First-principles data

r2SCAN molecular dynamics gives the recoil ejection of Br from the surface of initially bare Si(100), with buckled dimers (p(2×2)), then modified (added HBr: 5.1 per nm²) (kick along the outward normal to the Br atom, which has 1 Br-Si bond to the surface and is outermost, 1.18 nm² cell at 0 K) (remark: not checked against measurements) an estimated residual outward kinetic energy of Br after escape, for a recoil energy of 5.062 eV of 0.19 eV and an estimated residual outward kinetic energy of Br after escape, for a recoil energy of 5.46 eV of 0.71 eV.
r2SCAN molecular dynamics gives the recoil ejection of Br from the surface of initially bare monoclinic HfO2(-111), then modified (O replaced by 2 Br: 0.8 per nm²) (kick along the outward normal to the Br atom, which has 2 Br-Hf bonds to the surface and lies 0.20 Å below the highest atom, 1.31 nm² cell at 0 K) (remark: not checked against measurements; the fragment may still share charge with the slab where its flight was stopped) an estimated residual outward kinetic energy of Br after escape, for a recoil energy of 5.881 eV of 0.02 eV.